compound & system & method & remark & initial-state ΔBE(O 1s) vs. the O mean in the defect-free film [eV] & initial-state ΔBE(O 1s) vs. the same atom without the defect [eV] \\
\hline
a-InGaZnO4 (low density, 5.24 g/cc) & O atom (bonded to 1 In and 2 Zn; to 1 In and 3 Zn without the defect; 3.65 Å from the defect) at interstitial H (charge +1; as a hydroxyl; nearest metals Zn at 2.7 Å, Zn at 2.7 Å, Zn at 2.7 Å, Zn at 3.5 Å and In at 3.8 Å) & r2SCAN & not checked against measurements; a learned potential made the glass; without the cell's charged background, about 0.2 eV higher per unit of positive charge; with the core hole its sign may differ & -0.38 & -0.28 \\